DFT results

* orthorhombic LiSrPd (Immm, No. 71): r2SCAN formation energy per atom -0.34 eV per atom
* trigonal MgAu9 (P-3m1, No. 164): r2SCAN formation energy per atom -0.16 eV per atom
* hexagonal LiBaRh (P63/mmc, No. 194): PBE formation energy per atom -0.06 eV per atom
* monoclinic iridium diboride (C2/m, No. 12): r2SCAN+rVV10 formation energy per atom -0.05 eV per atom
* PaCBr (P4/nmm): r2SCAN+D4 formation energy per atom -1.14 eV per atom
* Li4TaO4F (C2/m): r2SCAN+rVV10 formation energy per atom -2.81 eV per atom
* monoclinic As2TeS2 (P21/c, No. 14): r2SCAN+rVV10 formation energy per atom -0.12 eV per atom
* monoclinic ZrPd2 (C2/m, No. 12), spin polarization neglected: r2SCAN formation energy per atom -0.72 eV per atom
* rhombohedral LiMgAlF6 (R3, No. 146): r2SCAN formation energy per atom -3.67 eV per atom
* NiSi2 (Fm-3m): r2SCAN formation energy per atom -0.35 eV per atom [experiment: formation enthalpy -87 kJ/mol]
* Ni5GeTe2 (I4/mmm): r2SCAN+rVV10 formation energy per atom -0.26 eV per atom
* cubic Ca6InSbO2 (Fm-3m, No. 225): r2SCAN formation energy per atom -1.79 eV per atom
* orthorhombic NaLiTe (Pnma, No. 62): r2SCAN formation energy per atom -1.18 eV per atom
* hexagonal CaZnSi (P63/mmc, No. 194): r2SCAN formation energy per atom -0.53 eV per atom
* K2NaBiBr6 (P21/c): r2SCAN formation energy per atom -1.52 eV per atom
* tetragonal LiBa2MgSi2 (P-4m2, No. 115): PBE formation energy per atom -0.33 eV per atom
* rhombohedral NbAsS2 (R-3m, No. 166): r2SCAN formation energy per atom -0.90 eV per atom
* monoclinic TaOF2 (C2/m, No. 12): HSE06+D3 formation energy per atom -2.78 eV per atom
* hexagonal ZrCuAuSn (P63mc, No. 186): r2SCAN formation energy per atom -0.37 eV per atom
* tetragonal SrRh2P2 (I4/mmm, No. 139): PBE formation energy per atom -0.96 eV per atom
* L12 NiPt3 (Pm-3m, No. 221): PBE formation energy per atom -0.07 eV per atom
* monoclinic Cs6LaSc(AsO4)4 (Pm, No. 6): r2SCAN formation energy per atom -2.17 eV per atom
* trigonal AcMgI (P-3m1, No. 164): vdW-DF-cx formation energy per atom -0.60 eV per atom
* tetragonal Zr2Co2In (P4/mbm, No. 127): r2SCAN formation energy per atom -0.35 eV per atom
* monoclinic MoNi3Ge4 (Pm, No. 6): r2SCAN formation energy per atom -0.12 eV per atom
* cubic NiZnSb (F-43m, No. 216): r2SCAN formation energy per atom -0.24 eV per atom
* ZrSe3 (P21/m): r2SCAN+D4 formation energy per atom -1.24 eV per atom
* tetragonal HfNi2Si3 (I4/mmm, No. 139): r2SCAN formation energy per atom -0.66 eV per atom
* β-lithium gallium oxide: r2SCAN+rVV10 formation energy per atom -2.25 eV per atom
* TaIrSn (F-43m): r2SCAN formation energy per atom -0.62 eV per atom
* CdGeS3 (Cc): r2SCAN formation energy per atom -0.53 eV per atom
* hexagonal CsAu3 (P-62m, No. 189): PBE formation energy per atom -0.26 eV per atom